Task: estimate the SG4 result for tetragonal CsHg4P2As (P4/mmm).
Answer: enthalpy of formation 0.06 eV per atom